Computed values

compound & space group & theory & lowest ω$_{opt}$(Γ) (< 0 if imaginary) [cm^-1] \\
\hline
PbCu$_{2}$Cl$_{6}$ & R3, rhombohedral & rVV10 & 52.34 \\